formula; symmetry; case; method; remark; result
bare (0001) face of ruthenium; -; "reaction SiMe2Cl2 → SiC2H6* + Cl* + Cl* (in which further bonds part too; SiMe2Cl2 = dichlorodimethylsilane), 1.01 nm² supercell, gas pressure 10 Pa"; transition-state theory on rev-vdW-DF2//r2SCAN+rVV10; "this method missed its lab check on sticking probabilities; other bonds change too; with estimated vibrations"; "log10 of the net rate per site in s⁻¹ at 150 °C, for this reaction in the absence of competing ones 1.7; log10 of the net rate per site in s⁻¹ at 250 °C, for this reaction in the absence of competing ones 1.4; log10 of the net rate per site in s⁻¹ at 350 °C, for this reaction in the absence of competing ones 1.2; log10 of the net rate per site in s⁻¹ at 450 °C, for this reaction in the absence of competing ones 1.1"
Si(100) (2×1) surface with two H per dimer, one on each dimer atom; -; reaction Si-H* + SiH2(NEt2)2 → Si-SiH2(NEt2)* + HNEt2 (ligand exchange on a hydrogen-ended surface), 1.18 nm² surface cell; ωB97M-V//r2SCAN+rVV10; "not checked against measurements; a higher saddle may lie on the way; a lower path may exist; crowded by its periodic images; the by-product is still bonded; the saddle covers only part of the step; the saddle may be that of another motion"; reverse activation energy from the adsorbed products 0.18 eV
homoepitaxial Rh cluster of 4 atoms on Rh(111); -; adsorbed without reacting with the surface; RPBE; "the same calculation in r2SCAN+rVV10 missed its lab check; its magnetic state differs between methods"; energy of the heaped or upright form less the flat-lying form 0.84 eV
Zr3Al2; P42/mnm; r2SCAN-relaxed structure; hybrid DFT (HSE06); -; Fermi velocity averaged over the Fermi surface 2.94 ×10⁵ m/s
amorphous Ga-Zn-O with Ga:Zn = 5:1; -; "Ga atom (neighbours O at 1.83, 1.85 and 1.95 Å; nearest metal Ga at 3.02 Å; 1.55 Å from the defect) with the most spin in its sphere at an O vacancy (charge +1; the missing O was bonded to 3 Ga and 1 Zn; nearest metals Ga at 1.6 Å, Zn at 2.2 Å, Ga at 2.5 Å, Ga at 2.5 Å and Ga at 3.2 Å)"; HSE06 on r2SCAN geometries; "a learned potential made the glass; this form is never the stable one in HSE06"; "spin-up minus spin-down s-electron count in the atomic PAW sphere 0.177 electrons; p component of the local spin magnetization in the PAW sphere 0.127 electrons; spin-up minus spin-down d occupation in the atom's PAW sphere 0.004 electrons"
T-phase (P42/nmc) Hf0.5Zr0.5O2 (112) film with 8 layers of metal ions and vacuum on both sides; -; (hkl) in the 3.6 × 3.6 × 5.2 Å cell setting, Hf/Zr ordered in alternate planes, 1×2 in-plane supercell, no adsorbates; r2SCAN+rVV10; "not checked against measurements; the film left that phase as it relaxed, and what it became depends on the search; the k-mesh can miss a band edge"; "energy from the valence band maximum to the vacuum level (average of both surfaces) 5.84 eV; electron affinity χ (two-surface average) 1.82 eV; calculated bandgap energy (counting any surface states) 4.02 eV"
non-crystalline SiO2 with 4.1 surface OH groups per square nanometer; -; reaction Al(iBu)3 → AlC8H18* + C4H9* (Al(iBu)3 = triisobutylaluminium), 1.45 nm² supercell; r2SCAN+rVV10; "one patch of a glass that a learned potential made; the slab has a lower form"; "qB(reacting Si, TS) from Bader charge analysis 3.25 e; qB(reacting O, TS) from Bader charge analysis -1.75 e; qB(reacting Al, TS) from Bader charge analysis 2.40 e; qB(reacting C, TS) from Bader charge analysis -0.76 e"
elementary step *NH → *H + *N on the Al/Rh-terminated (110) surface of RhAl; -; -; RPBE//rev-vdW-DF2; -; energy barrier for the surface reaction from the adsorbed initial state 1.81 eV
CaPd5; P6/mmm; r2SCAN structure; DFT-PBEsol; -; "ballistic-limit conductance per cross-sectional area, current crossing the (0001) plane 0.916 ×10¹⁵ S/m²; ballistic-limit conductance per cross-sectional area, current crossing the (10-10) plane 0.634 ×10¹⁵ S/m²; ballistic-limit conductance per cross-sectional area, current crossing the (11-20) plane 0.650 ×10¹⁵ S/m²; ballistic-limit conductance per cross-sectional area, current crossing the (10-11) plane 0.882 ×10¹⁵ S/m²"
Ni3P; I-4; -; RPBE//rev-vdW-DF2; not checked against measurements; "formation free energy at 200 °C with harmonic phonons, referenced to solid Ni and black phosphorus -0.432 eV atom⁻¹; formation free energy at 300 °C with harmonic phonons, referenced to solid Ni and black phosphorus -0.433 eV atom⁻¹; formation free energy at 400 °C with harmonic phonons, referenced to solid Ni and black phosphorus -0.434 eV atom⁻¹"
Cu; Fm-3m; chromium on a lattice site (Cr_{Cu}); PBEsol + defect scattering theory; the functionals differ widely; dilute-limit defect resistivity per at.% 4.74 μΩ cm per at.%
rutile-based superlattice of TiO2 and HfO2 layered parallel to the (100) plane; -; alternating 1 and 3 cation planes, zero stress, space group P2; r2SCAN+rVV10; not checked against measurements; "effective coordination number (ECoN) of Hf 6; greatest distance of any Hf atom from its ideal site 0.07 Å; greatest distance of any O atom from its ideal site 0.11 Å"
wurtzite AlN; -; arsenic dopant on a nitrogen site (As_{N}), zero net charge; DFT (r2SCAN); -; "on-site spring constant k_min of arsenic in the most compliant direction 22.4 eV/Å²; intermediate principal value of the onsite force-constant tensor Φii of the arsenic atom 23.5 eV/Å²; on-site IFC of As (stiffest axis) 23.5 eV/Å²"
ClF3 adsorbed on β-Si3N4(0001) with 6.0 F and 6.0 NH per nm²; -; coverage 0.67 per nm², intact; r2SCAN+rVV10; -; "surface deformation energy 0.03 eV; adsorbate distortion energy 0.02 eV; interaction energy of adsorbate and substrate frozen in their adsorbed geometries -0.46 eV; non-local van der Waals contribution to the adsorption energy -0.18 eV; adsorption ΔZPE 0.02 eV; highest harmonic wavenumber of the adsorbate 746 cm⁻¹"
La2Si2O7 in non-crystalline form; -; reaction La-O + H2O → La-OH + H-O of one molecule with one La-O bond, lowest-lying among such bonds considered; rev-vdW-DF2 on r2SCAN+rVV10 geometries; "the same calculation in r2SCAN+rVV10 missed its lab check on reaction energies; a learned potential made the glass; the search is unsure in glasses with a metal; the attacked bond doesn't fully break"; reaction energy ΔE referenced to the isolated molecule and the bare glass, negative if favorable -1.73 eV
amorphous In-Zn-O with In:Zn = 1:2; -; "O atom (bonded to 1 In and 3 Zn; 3.61 Å from the defect) at an O vacancy (charge 0; the missing O was bonded to 2 In and 2 Zn; nearest metals In at 2.0 Å, Zn at 2.0 Å, Zn at 2.1 Å, In at 2.4 Å and Zn at 3.4 Å)"; HSE06 on r2SCAN geometries; "such values missed their lab check; a learned potential made the glass; it may ionize in a larger cell"; ¹⁷O quadrupolar coupling constant C_Q 2.84 MHz
amorphous phase of InGaZnO4 (3 K/ps quench); -; "In atom (bonded to 5 O; 3.74 Å from the defect) at an O vacancy (charge 0; the missing O was bonded to 1 In, 1 Ga and 2 Zn; nearest metals Ga at 1.5 Å, Zn at 1.5 Å, In at 2.2 Å, Zn at 2.5 Å and Zn at 3.6 Å)"; HSE06 on r2SCAN geometries; "such values missed their lab check, which had only other elements; a learned potential made the glass"; quadrupole coupling constant C_Q of ¹¹⁵In 362 MHz
(000-1)-oriented 4H-SiC with its surface capped by H atoms; -; neutral As atom on Si's site, 0.98 nm² supercell; r2SCAN+rVV10; "a state is metallic, and so sensitive to the k-mesh; its k-points omit Γ, so the gap may be too wide"; "calculated gap of the thin slab with its surface states (with As in the fourth atomic layer) 0.00 eV; calculated gap of the thin slab with its surface states (with As in the sixth atomic layer) 0.00 eV"
ionization equilibrium [Ce(SO4)2(H2O)6]⁻ ⇌ H⁺ + [Ce(SO4)2(OH)(H2O)5]²⁻ in water; -; ligand, in any protonation state: sulfate; PBE0-D3(BJ)/SMD//B3LYP-D4 with no outer waters and a literature proton hydration energy; "the same calculation in ωB97M-V/SMD missed its lab check; the method's mean absolute error on like measurements is 4.1 log units"; acid dissociation exponent at 25 °C 14.8
hydroxylated (-111) surface of monoclinic HfO2 with 2.3 terminal and 2.3 bridging OH groups per nm²; -; "surface O atom (bonded to Hf, and to Si of the adsorbate; accepting an H bond from O; level with the adsorbate-free surface's top heavy atom) beside the adsorbed product of the step O-H* + Si2Cl6 → O-Si(SiCl3)Cl2* + HCl (SiCl3 = trichlorosilyl), 0.76 nm⁻² coverage"; HSE06 ΔSCF on r2SCAN+rVV10 geometries; "its lab check passed, but had no case like this; the product may have lower forms"; "binding energy Eb of the oxygen 1s level with respect to the vacuum level of the surface without adsorbates (calibrated to one measured line) 535.20 eV; O 1s CLS relative to the substrate component 0.01 eV"
amorphous In-Zn-O with In:Zn = 1:1; -; "Zn atom (bonded to 4 O; 3.77 Å from the defect) at an O vacancy holding one H (charge +1; as H on metal; the missing O was bonded to 1 In and 3 Zn; nearest metals Zn at 1.9 Å, In at 1.9 Å, Zn at 2.1 Å, Zn at 2.6 Å and Zn at 3.3 Å)"; DFT (r2SCAN); "such values missed their lab check; a learned potential made the glass"; "⁶⁷Zn C_Q -17.1 MHz; EFG asymmetry parameter η 0.79"
short-circuited Pt/PbTiO3/Pt heterostructure (tetragonal P4mm film, all layers (001)-oriented); -; 25 cation planes thick, ending in PbO, fcc Pt strained to fit the film, abrupt single-domain model, at the interface that the polarization points toward; r2SCAN+rVV10; not checked against measurements; "N_contacts/A for Pb(film)–Pt(electrode) 6.6 per nm²; smallest interatomic separation between film-side Pb and electrode-side Pt 2.66 Å; interatomic distance averaged over Pb(film)···Pt(electrode) contacts 2.66 Å"
protonolysis reaction SiH(CH3)3(g) + HI(g) → SiHI(CH3)2(g) + CH4(g); -; -; transition-state theory with Eckart tunneling on PW6B95-D3(BJ)//ωB97X-D3(BJ); the same calculation in ωB97M-V missed its lab check on rates; "log10 k at 100 °C (high-pressure limit, k in cm³ molecule⁻¹ s⁻¹) -31.7; log10 k at 200 °C (high-pressure limit, k in cm³ molecule⁻¹ s⁻¹) -27.7; log10 k at 300 °C (high-pressure limit, k in cm³ molecule⁻¹ s⁻¹) -25.1; log10 k at 400 °C (high-pressure limit, k in cm³ molecule⁻¹ s⁻¹) -23.3"
non-crystalline TiO2 with 4.1 surface OH groups per square nanometer; -; reaction SiMe3(NMe2) → SiMe3* + NMe2* (SiMe3(NMe2) = (dimethylamino)trimethylsilane), 1.46 nm² supercell, gas pressure 10 Pa; transition-state theory on r2SCAN+rVV10; "this method missed its lab check on sticking probabilities; one patch of a glass that a learned potential made; the product can fall back, so it assumes a further step that takes 1 s; with estimated vibrations"; "log10 of the net rate per site in s⁻¹ at 150 °C, for this reaction in the absence of competing ones -1.2; log10 of the net rate per site in s⁻¹ at 250 °C, for this reaction in the absence of competing ones -3.7; log10 of the net rate per site in s⁻¹ at 350 °C, for this reaction in the absence of competing ones -5.4; log10 of the net rate per site in s⁻¹ at 450 °C, for this reaction in the absence of competing ones -6.7"